First-principles data

At the r2SCAN+rVV10 level, a single Ag atom adsorbed on Re(0001) shows an adatom–Re bond length (shortest) at the most stable site of 2.77 Å, a height above the topmost atom of the clean surface at the most stable adsorption site of 2.27 Å, a net Bader charge at the lowest-energy adsorption site of -0.02 e, an adatom local spin magnetic moment, magnitude, by Hirshfeld analysis at the energetically most favorable site of 0.00 Bohr magnetons and a relative energy of the hcp site with respect to the fcc site of -0.068 eV.